Computed values

| Crystal | Method | Minimum adatom–W distance in the ground-state adsorption geometry [Å] | had at the global-minimum site (zero at the clean surface's outermost atom) [Å] | Bader charge q in the most favorable site [e] | Unsigned Hirshfeld spin moment of the adatom in its ground-state adsorption site [μ_B] |
|---|---|---|---|---|---|
| single Ir atom adsorbed on W(110) at a biaxial strain of −1.5% | r2SCAN+rVV10 | 2.44 | 1.85 | -0.87 | 0.00 |